Computed values

Formula & System & Functional & Remark & Result \\
\hline
bare InP (110) substrate & surface In atom (bonded to 3 P, and to O of the adsorbate; 0.5 Å below the adsorbate-free surface's top heavy atom) beside intact adsorbed HCOOH, adsorbed at an areal density of 0.68/nm² & r2SCAN on r2SCAN+rVV10 geometries & - & net Bader charge of the indium atom in the ground state 1.02 e; final-state Bader charge of In, including the core-hole charge 1.19 e \\
a shorted capacitor of polar (Pca21) Hf0.5Zr0.5O2 (001) between O-ended RuO2(100) electrodes & 8 cation planes thick, ordered alloy, rutile RuO2 strained to fit the film, abrupt single-domain model, polarization counted from cubic fluorite, with 1/2 O removed and 1/2 N added for each outermost cation at its top interface, polarized away from the top interface & TASK on r2SCAN+rVV10 geometries & not checked against measurements; an electrode reconstructed; sensitive to spin; sensitive to spin in the reference capacitor; the reference film became distorted at an interface & change in electron barrier height at the top interface relative to the stoichiometric interface -0.87 eV \\
solid Al2Ni(acac)4(OiPr)4 & molecular crystal, space group Ccce, 2 formula units per primitive cell & rev-vdW-DF2 & this method missed its lab check on differences between like compounds; this functional's sublimation energies depend on the pseudopotentials & sublimation energy excluding zero-point and thermal contributions 192.9 kJ mol⁻¹; sublimation enthalpy ΔH$_{sub}$ at 298 K 190.6 kJ mol⁻¹; energy cost of breaking up the lattice into free molecules without geometry relaxation 200.9 kJ mol⁻¹; energy change on relaxing an isolated molecule from its crystal geometry -8.1 kJ mol⁻¹ \\
wurtzite-phase Ga$_{0.67}$Sc$_{0.33}$N(0001) layer between two silver (111) contacts held at the same potential & t = 8 cation planes, ordered alloy with the scarcer cation in zigzag chains, fcc Ag with in-plane lattice set to the film's, abrupt interfaces, single ferroelectric domain, interface that P points away from & r2SCAN+rVV10 & not checked against measurements & N(film)–Ag(electrode) contacts per unit interface area 10.6 per nm²; minimum d(N–Ag) across the interface (film N, electrode Ag) 2.30 Å; avg. contact length, film N to electrode Ag 2.32 Å; Ga(film)–Ag(electrode) contacts per unit interface area 10.6 per nm²; minimum d(Ga–Ag) across the interface (film Ga, electrode Ag) 2.85 Å; avg. contact length, film Ga to electrode Ag 2.98 Å \\
amorphous In-Zn mixed oxide with a molar In-to-Zn ratio of 2:1 & In atom (bonded to 6 O; 3.78 Å from the defect) at interstitial H (charge -1; as a hydroxyl; nearest metals In at 2.6 Å, In at 2.8 Å, In at 2.8 Å, In at 2.8 Å and In at 3.2 Å) & DFT-r2SCAN & not checked against measurements; a learned potential made the glass; it may ionize in a larger cell; metals trap two of the electrons, and in HSE06 such forms are almost never as stable as charge +1; includes a lasting rearrangement of the glass; without the cell's charged background, about 0.2 eV higher per unit of positive charge; with the core hole its sign may differ & initial-state contribution to the In 1s binding energy shift from the average over In atoms in the defect-free film -0.22 eV; initial-state In 1s core-level shift (CLS) from the same atom's binding energy in the pristine structure -0.13 eV \\
0.5 ML O(3-fold hollow)/Mo(110)-(2×1) & F atom (bonded to C, and to Mo of the surface; one of 3 alike) of intact adsorbed hexafluorobutadiene, adsorbed at an areal density of 0.89/nm² & r2SCAN ΔSCF on r2SCAN+rVV10 geometries & not checked against measurements; a bond of the surface opens & E$_{B}$(F 1s) plus adsorbate-free surface work function, minus E$_{B}$ of F bonded to C in gaseous C$_{4}$F$_{6}$ (F–C 1.31 Å) -3.78 eV; initial-state part of the F 1s shift (relative to F bonded to C in gaseous C4F6, F-C 1.31 Å, after adding the adsorbate-free surface's work function) -0.60 eV; final-state (screening) part of the F 1s shift (relative to F bonded to C in gaseous C4F6, F-C 1.31 Å, after adding the adsorbate-free surface's work function) -3.18 eV \\
fluorine-doped TiO$_{2}$ in the anatase (I41/amd) structure (F on 0.781% of O sites, 4.6×10²⁰ F atoms per cm³) & neutral dopants arranged periodically, fixed undoped r2SCAN cell, without spin-orbit interaction & TASK on r2SCAN geometries & not checked against measurements & dopant-induced VB edge shift (host-core reference) -0.026 eV; retained spectral weight at the valence band maximum (VBM) 99 %; percentage contribution of fluorine to the valence band maximum (VBM) 0.0 %; CBM shift upon doping, with host-core alignment 0.021 eV; remaining spectral weight at the bottom of the conduction band 99 %; F share of the CB edge 0.0 % \\
bare monoclinic ZrO2(-111) & F atom (bonded to C; one of 6 alike) of intact adsorbed octafluorocyclobutane, coverage 0.75 per nm² & HSE06 ΔSCF on r2SCAN+rVV10 geometries & its lab check passed, but had no case like this & F 1s binding energy (referenced to the vacuum level of the adsorbate-free surface, calibrated to one measured line) 694.43 eV \\